Calculated properties

Task: estimate the mTASK result for ZnIn2Se4 (space group P3m1).
Answer: orientationally averaged effective hole mass (harmonic average) 0.337 m_0

Task: estimate the DFT (PBEsol) result for zinc on the aluminum site (Zn_{Al}) (next to 6 Al and 8 Ru) in orthorhombic Ru3PtAl4 (space group No. 47) (1 of 16 replaced).
Answer: substitutional energy 1.7 eV

Q: What does r2SCAN meta-GGA give for a tetragonal Ta5Rh4Pt(110) slab (space group No. 123) (6.0 Å slab)?
A: The density of states within about 0.2 eV of the Fermi energy is 0.899 states/eV per atom.

Q: What does OFR2 give for the (110) surface of Sr2AgZn (space group P4/mmm) (10.9 Å film)?
A: The WF is 2.7 eV.

Q: What does r2SCAN meta-GGA give for Na2Li2MgZnTe4 (space group Cm)?
A: The electron effective mass is 0.20 m_0.

Task: estimate the DFT (PBEsol) result for a neutral missing sodium atom (V_{Na}) in monoclinic NaY2AgSe4 (space group No. 10) (32-atom simulation cell, with respect to the elemental phases).
Answer: E_f 2.7 eV

Q: What does DFT (PBEsol) give for the (110) surface of Cs2RbGaF6 (space group Fm-3m) (6.5 Å film)?
A: The ionization energy is 6.7 eV.

Q: What does DFT (PBEsol) give for Ba2LaRuS2O4 (space group I4/mmm) (remark: not the ground state)?
A: The density of states within about 0.4 eV of the Fermi energy is 0.323 states/eV per atom, the spin polarization near EF is -23.98 % and the largest local spin magnetic moment μ_spin is 1.300 μB.

Q: What does r2SCAN meta-GGA give for tantalum on the titanium site (Ta_{Ti}) (site 2 of 3) in orthorhombic Ti5Pd (space group No. 65) (1 of 20 replaced)?
A: The density of states within about 0.4 eV of the Fermi energy is 1.317 states/eV per atom.

Task: estimate the HSE12 result for a monoclinic ZrTi4Ir(010) slab (space group No. 12) (6.7 Å slab).
Answer: WF 4.2 eV

Q: What does MACE-MPA-0 (machine-learned potential) give for orthorhombic AlInGe2O7 (space group No. 74) (remark: doubtful: the cell and its end members may not have kept one structure)?
A: The enthalpy of mixing ΔH_mix from the Fd-3m end members In2Ge2O7 and Al2Ge2O7 is 1.215 meV/atom.

Task: estimate the HSE12s result for a tetragonal Sc5SiTe4(100) slab (space group No. 87) (18.2 Å slab).
Answer: WF 3.1 eV

Task: estimate the SevenNet-l3i5+D3(BJ) (machine-learned potential) result for monoclinic Mg4Zn3Cd3Se8Te2 (space group No. 8).
Answer: formation energy per atom -0.8 eV/atom

Q: What does r2SCAN meta-GGA give for a neutral Cd vacancy in CdO (space group Pm-3n) (24-atom cell, Cd-rich)?
A: The E_f is 5.3 eV.

Q: What does DFT-LDA give for a 2H-YCuO2(11-20) slab (space group No. 194) (7.0 Å slab) (remark: doubtful: it includes the strain energy of another functional's geometry)?
A: The γ_surf is 1.1 J m⁻².

Task: estimate the PET-OMat-S (machine-learned potential) result for tetragonal Sc2Ag3 (space group No. 139) (remark: without LO-TO splitting).
Answer: ω_max(Γ) 207 cm^-1

Q: What does rSCAN give for sulfur on the selenium site (S_{Se}) (site 1 of 3) in a sheet of ordered WSe1.5Te0.5 (8.33% S-doped) (remark: doubtful)?
A: The ionization energy is 5.4 eV.

Q: What does DFT-LDA give for zinc on the nickel site (Zn_{Ni}) (5-fold site) in orthorhombic UNi2As2 (space group No. 67) (1 of 12 replaced)?
A: The density of states within about 0.4 eV of the Fermi energy is 1.586 states/eV per atom, the spin polarization near EF is 69.14 %, the total spin moment ms of the cell is 12.87 μB and the largest local spin magnetic moment μ_spin is 2.012 μB.

Q: What does DFT (PBEsol) give for a trigonal Ir3Si2(11-20) slab (space group No. 164) (6.0 Å slab)?
A: The WF is 5.2 eV.

Task: estimate the r2SCAN+SOC result for monoclinic ZrVS4 (space group No. 7).
Answer: calculated electronic band gap 0.0 eV

Task: estimate the PBEsol+DMFT result for indium on the zinc site (In_{Zn}) in tetragonal La2FeZnC (space group No. 123) (1 of 6 replaced).
Answer: largest persistent d-electron local moment in the paramagnet 0.742 μB and maximum equal-time d-shell moment 1.950 μB

Task: estimate the HISS result for the (11-20) surface of Nb4AgSnC2 (space group P-6m2) (4.8 Å film).
Answer: density of states within about 0.2 eV of the Fermi energy 0.461 states/eV per atom

Q: What does r2SCAN meta-GGA give for Zr substituting for Ag (5-fold site) in Ag6SiSO8 (space group I41/amd) (1 in 12)?
A: The substitutional energy is -4.4 eV.

Q: What does r2SCAN+SOC give for a β-Nb2C(10-10) slab (space group No. 162) (6.2 Å slab)?
A: The WF is 3.5 eV.

Q: What does r2SCAN meta-GGA give for a trigonal Zn2Al7(10-10) slab (space group No. 162) (4.2 Å slab)?
A: The density of states within about 0.2 eV of the Fermi energy is 0.395 states/eV per atom.

Q: What does DFT (PBEsol) give for a hexagonal TaSnSe2(11-20) slab (space group No. 187) (10.2 Å slab)?
A: The calculated electronic band gap is 0.0 eV.

Q: What does r2SCAN meta-GGA give for the (100) surface of BaIn2Te4 (space group I422) (4.2 Å film)?
A: The E_vac − E_CBM is 3.6 eV.

Q: What does r2SCAN+SOC give for a tetragonal V2RhPd2(110) slab (space group No. 139) (7.6 Å slab)?
A: The WF is 4.6 eV.

Task: estimate the r2SCAN+rVV10 result for Bi substituting for Si (site 1 of 3) in Co6HfZr2Si6 (space group I4/mmm) (4.17% Bi).
Answer: density of states within about 0.4 eV of the Fermi energy 0.510 states/eV per atom

Task: estimate the r2SCAN meta-GGA result for CSi7 (space group P-4m2).
Answer: unit-cell parameter a 3.649 angstrom and unit-cell edge length c 10.43 angstrom

Task: estimate the DFT (PBEsol) result for a tetragonal BaMnP(100) slab (space group No. 129) (3.8 Å slab).
Answer: calculated electronic band gap 0.0 eV

Q: What does rVV10 give for a sheet of Re2SSe2Te (space group P-1) (2 layers)?
A: The electron effective mass is 1.77 m_0.